Computed values

r2SCAN run on Mg₂ScPd₂ intermetallic (P3̄m1, No. 164), Cu_Mg, 1 in every 12 substituted finished: substitutional energy = 0.87 eV
r2SCAN+D3(BJ) run on HfSn3S7Se (Cm), Sb substituting for S (site 5 of 7), 1 in 14 finished: lattice constant a = 24.40 Å, lattice parameter b = 3.689 Å, unit-cell edge length c = 6.595 Å, ⟨d⟩ from the doped site to its 3 NNs = 2.821 Å, lattice volume change on a per-atom basis = 0.774 %
HSE06 run on NiCu₇Zn₄ intermetallic (P1̄, No. 2), Fe_Cu (next to 7 Cu, 2 Ni and 3 Zn), 1 in every 14 substituted finished: electronic DOS in a window of about ±0.4 eV centered on the Fermi energy = 0.240 states/eV per atom, electron spin polarization in an energy window around EF = -7.00 %, net magnetic moment of the simulation cell (spin only) = 3.817 μ_B, maximum spin magnetic moment on a single atom = 3.337 μ_B
r2SCAN run on titanium iridium germanide (TiIrGe) (P6̄2c, No. 190), Nb_Ti, 1 in every 12 substituted finished: electronic DOS in a window of about ±0.4 eV centered on the Fermi energy = 0.367 states/eV per atom
HISS run on iron(II) selenate (FeSeO₄) (Pmn2₁, No. 31), N_O (site 1 of 3), with 3.12% nitrogen (remark: not the ground state) finished: calculated E_gap (HOMO-LUMO) = 3.275 eV, net magnetic moment of the simulation cell (spin only) = 33 μ_B, maximum spin magnetic moment on a single atom = 3.966 μ_B
HSE06 run on MgCd2HgTe4, (11-20) film, about 9 Å thick, with S for the outermost Te finished: E_vac − E_CBM = 4.18 eV
PBEsol run on WCr2 (I4/mmm), (001) surface, 8.8 Å film finished: mean NN distance = 2.527 Å, film thickness (nucleus to nucleus) = 7.354 Å, shortest interatomic distance = 2.492 Å
r2SCAN run on nickel cobaltite (NiCo₂O₄) (I4₁/amd, No. 141) finished: electronic DOS in a window of about ±0.4 eV centered on the Fermi energy = 0.415 states/eV per atom, electron spin polarization in an energy window around EF = -99.21 %, maximum spin magnetic moment on a single atom = 1.541 μ_B
r2SCAN-L run on MgScNi (P4/mmm), neutral O interstitial, 24-atom cell finished: electronic DOS in a window of about ±0.4 eV centered on the Fermi energy = 0.604 states/eV per atom
r2SCAN+rVV10 run on Ir2CoAl4 (R-3m), (0001) surface, 13.3 Å film finished: electronic DOS in a window of about ±0.2 eV centered on the Fermi energy = 0.504 states/eV per atom
r2SCAN run on SrPt₃Al₂ intermetallic (P6/mmm, No. 191), In_Al, 1 in every 12 substituted finished: electronic DOS in a window of about ±0.4 eV centered on the Fermi energy = 0.284 states/eV per atom
r2SCAN+rVV10 run on Ru₄CoAl₅ intermetallic (P4/mmm, No. 123), (110) slab, thickness t = 8.3 Å (remark: doubtful: it includes the strain energy of another functional's geometry) finished: specific surface energy = 2.71 J/m2